First-principles data

Within DFT (r2SCAN), the 193Ir Mössbauer spectrum of RhIr2Zn8 in Immm is found to have an isomer shift at Ir nuclei with respect to a metallic Ir absorber of 0.02 mm/s.

Within DFT (r2SCAN), CuIn2PS2 in I-4m2 is found to have a magnitude of CQ(S) of 10.1 MHz and a position of the highest-frequency peak in the sulfur NQR spectrum of 5.78 MHz.

Within DFT (r2SCAN), sodium palladium fluoride (Na6PdF12) in P-1 is found to have an electron effective mass at 14° from [011] of 37 m_0.

Within DFT (r2SCAN), strontium nickel zinc phosphide (Sr3Ni2Zn2P4) in P-3m1 is found to have a volume per atom of 20.1 Å^3/atom.

Li2PbGeCl6 in R3 was studied in r2SCAN+rVV10, where its valence-band hole effective mass within the ab plane equals 6.2 m_0 and its m*h,∥c equals 9.4 m_0.

Within DFT (r2SCAN), LaY2In2 in P4/mbm is found to have a logarithmic derivative of the magnetic moment with respect to volume of 1.72 and an inverse volume compressibility of 51.6 GPa.

intermetallic CaZn2Al2 in I4/mmm was studied in DFT (r2SCAN), where its bulk modulus equals 69 GPa.

copper vanadium fluoride (CuV2F12) in P-1 was studied in r2SCAN+U+rVV10, where its Cu 3d PDOS per atom integrated over occupied states equals 9.0, its DOS-weighted average of E − E_VBM over occupied Cu 3d states equals -2.49 eV, its V 3d PDOS per atom integrated over occupied states equals 2.6, its DOS-weighted average of E − E_VBM over occupied V 3d states equals -4.52 eV, its F 2p PDOS per atom integrated over occupied states equals 5.4 and its DOS-weighted average of E − E_VBM over occupied F 2p states equals -2.91 eV.

Within r2SCAN+rVV10, Cu2HgI2Cl2 in P2 is found to have a volume per atom of 27.6 Å^3/atom.

copper gold fluoride (CuAu2F6) in C2/c was studied in DFT (r2SCAN), where its magnetic moment equals 0.00 μ_B/atom.

BaCuAs2 in Cmcm was studied in DFT (r2SCAN), where its CIE L* equals 68, its a* equals 5, its b* coordinate in CIELAB colour space equals 4 and its CIELAB chroma equals 6.

Within DFT (r2SCAN), Ni8Ge2As in C2/m is found to have an absorption cross section per unit volume of a small sphere in water from 400 to 700 nm of 21 μm²/μm³ and an absorption cross section per unit volume of a small sphere in water from 700 to 1350 nm of 5.4 μm²/μm³.

Within DFT (r2SCAN), intermetallic Ni2PtZn in P4/mmm is found to have a calculated electronic band gap of 0.00 eV.

Within DFT (r2SCAN), Rb3Cu2ZnF9 in P-3m1 is found to have a magnetisation μ0M of 0.11 T and a spin polarization at the Fermi level of -100 %.

europium zinc phosphide (EuZn2P2) in P-3m1 was studied in DFT (r2SCAN), where its interband contribution to ε2 at 0.5 eV equals 8.3, its interband contribution to ε2 at 0.75 eV equals 5.8, its interband contribution to ε2 at 1 eV equals 5.8, its interband contribution to ε2 at 1.25 eV equals 3.1, its interband contribution to ε2 at 1.5 eV equals 2.5 and its interband contribution to ε2 at 2 eV equals 3.4.

calcium aluminum carbide (CaAl2C2) in P-3m1 was studied in r2SCAN + SOC, where its electronic band gap at the r2SCAN+SOC level equals 1.12 eV.

Within r2SCAN+U shifted to the HSE06 gap, MnCrSbF6 in C2/c is found to have a n∞ of 1.66, an electronic dielectric constant of 2.75, a real part of the complex refractive index at 589 nm of 1.73, a Δn(λ → ∞) of 0.095, a Δn at 589 nm of 0.111 and a photon energy at which the direct absorption coefficient reaches 1 μm⁻¹ of 2.38 eV.

Within r2SCAN+rVV10, zirconium tantalum selenide (ZrTaSe4) in P2/m is found to have a Bader partial charge averaged over Zr sites of 1.93 e, a Bader partial charge averaged over Ta sites of 1.79 e and a Bader partial charge averaged over Se sites of -0.93 e.

Within DFT (r2SCAN), copper niobium sulfide (CuNbS2) in P63/mmc is found to have a minimum Cu–S interatomic distance of 2.14 angstrom and a minimum Nb–S interatomic distance of 2.48 angstrom.

CsCeP4O12 in P21 was studied in r2SCAN+U, where its calculated electronic band gap equals 2.07 eV.

Within DFT (r2SCAN), hafnium vanadium carbide (Hf2V2C3) in C2/m (remark: metallic, and in good metals electrons carry most of the heat) is found to have a κe (Wiedemann–Franz, 300 K) of 30 W/mK, a ratio of bulk modulus to shear modulus of 1.42, a longitudinal speed of sound of 6.55 km s⁻¹, a transverse sound velocity of 3.95 km s⁻¹, an average speed of sound of 4.36 km s⁻¹, a Debye temperature of 566 K and a κ_min of 1.5 W/mK.

BaSrCa2In4 in R-3m was studied in DFT (r2SCAN), where its density of states at the Fermi energy equals 0.47 per eV per atom.

Within DFT (r2SCAN), RbCu(BF4)2 in R-3 is found to have a formation energy of -2.81 eV per atom.

Rb3Cu2F7 in I4/mmm was studied in hybrid DFT (HSE06), where its calculated electronic band gap equals 2.74 eV.